compound  case  method  remark  result
the gas-phase reaction NbCl5(NMe3) → NbCl5 + NMe3  -  a collision-limit estimate on ωB97M(2)//PBE0-D3(BJ)  not checked against measurements  common logarithm of an upper bound on the high-pressure-limit rate constant in s⁻¹ at 200 °C 6.9; common logarithm of an upper bound on the high-pressure-limit rate constant in s⁻¹ at 300 °C 8.8; common logarithm of an upper bound on the high-pressure-limit rate constant in s⁻¹ at 400 °C 10.1
the aqueous cleavage of the Si-O bond of Si-OH at a corner of the cage Si4O6, whose other corners bear H (a cluster model of SiO2) by water (helped by H3PO4)  3 further explicit waters, etchant at 1 mol/L, associative path  LC-ωPBE-D3(BJ)/SMD//B3LYP-D4  this method missed its lab check; the change with temperature is unreliable; a structure keeps a stray imaginary mode  log10 of the pseudo-first-order Eyring rate constant per bond in s⁻¹ at 80 °C and 1 mol/L etchant 3.4; log10 of the pseudo-first-order Eyring rate constant per bond in s⁻¹ at 160 °C and 1 mol/L etchant 3.2
TS1 for F⁻-induced cleavage of the Si-Si bond of the Si cluster model SiH$_{2}$(SiH$_{3}$)-SiH$_{3}$ in water  2 further explicit waters, etchant at 1 mol/L, associative path; at this point: Si-F forms  B3LYP-D4/C-PCM  -  Si–Si distance to the leaving group 2.342 Å; magnitude of the imaginary wavenumber 97 cm⁻¹; interatomic distance r(Si-F) for the developing bond 2.181 Å; entering group–reaction centre–leaving group angle 78 degrees
cadmium telluride (CdTe)  fluorine–vacancy complex (F$_{\mathrm{Te}}$–V$_{\mathrm{Cd}}$), charge +1, atom: Cd with 1 F at 2.20 Å and 3 Te at 2.80 to 2.92 Å, 2.2 Å from the defect  r2SCAN  -  ground-state Bader charge of Cd 0.82 e; shift in the QTAIM atomic charge of Cd from its value in the defect-free crystal 0.22 e